DFT results

| Compound | Case | Method | Remark | Force opposing the fragment's departure at 170.8 fs [eV/Å] | Force opposing the fragment's departure at 218.8 fs [eV/Å] |
|---|---|---|---|---|---|
| amorphous HfO$_2$ with 6.7 OH per nm², then with OH replaced by F at 5.0 per nm² | recoil ejection of HfF from the surface, kick along the outward normal to the group HfF as a whole, which has 3 Hf-O and 2 Hf-F bonds to the surface and whose Hf lies 1.91 Å below the highest atom, 1.19 nm² cell at 0 K, one trajectory after a recoil of 17.33 eV, the departing fragment being the kicked atoms with any ligands that hung on them, less any that have broken away | r2SCAN molecular dynamics | a learned potential made the glass | 0.39 | -0.99 |